Calculated properties

We ran GW (G0W0@r2SCAN) on AlP (space group P4₂/mnm) and found that its computed bandgap energy is 2.89 eV. When AlP (phase not stated) is measured, the band gap is 2.5 eV (at 0 or 4 K).
When CdSb₂ (space group P2₁/c) is calculated with hybrid DFT (HSE06), the computed bandgap energy is 0.69 eV.
When NaLiTlSb (space group P4/nmm) is calculated with hybrid DFT (HSE06), the computed bandgap energy is 0.82 eV.
When Ca₂Ga₂O₅ (space group Ima2) is calculated with DD-r2SCANH with spin-orbit coupling, the computed bandgap energy is 5.38 eV.
We ran hybrid DFT (HSE06) on brucite Mg(OH)₂ (space group P-3m1) and found that its computed bandgap energy is 6.45 eV.
We ran hybrid DFT (HSE06) on NaN3 (space group C2/m) and found that its computed bandgap energy is 5.43 eV.
We ran hybrid DFT (HSE06) on Ba₃BN₃ (space group Cmcm) and found that its computed bandgap energy is 1.87 eV.
We ran hybrid DFT (HSE06) on IrBO₃ (space group P6₃22) and found that its computed bandgap energy is 3.25 eV.
We ran DFT (r2SCAN) on ZnBe₃Se₄ (space group I-42m) and found that its computed bandgap energy is 3.15 eV.
When BaZr2CoNiBiSb2 (space group P3m1) is calculated with hybrid DFT (HSE06), the computed bandgap energy is 0.20 eV.
When NaZnAs (space group P4/nmm) is calculated with hybrid DFT (HSE06), the computed bandgap energy is 1.15 eV.
When K₂TaNbO₄ (space group P-6m2) is calculated with hybrid DFT (HSE06), the computed bandgap energy is 1.64 eV.
We ran hybrid DFT (HSE06) on Zn₂SnSb₂I₂ (space group P-4m2) and found that its computed bandgap energy is 1.23 eV.
When NbVTe₂Cl₆O₂F₈ (space group Pm) is calculated with hybrid DFT (HSE06), the computed bandgap energy is 4.22 eV.
We ran r2SCAN+rVV10 on TlHf3S6 (space group P-3m1) and found that its computed bandgap energy is 0.00 eV.
We ran hybrid DFT (HSE06) on Ca₃Mg₆Ge₂Si₃ (space group P6₃/m) and found that its computed bandgap energy is 0.52 eV.